r²SCAN run on Fe7Co2Al3 [Immm], Immm order with 33% unlike pairs (remark: doubtful: it includes the strain energy of another functional's geometry) finished: energy per atom referenced to the Immm-ordered phase with 67% unlike pairs = -70.95 meV atom⁻¹